DFT results

- CsRb3Ca2H8 [Amm2]: WC (remark: doubtful: it includes the strain energy of another functional's geometry) mixing enthalpy with respect to I4/mmm Cs$_2$CaH$_4$ and I4/mmm Rb$_2$CaH$_4$ 2.213 meV atom⁻¹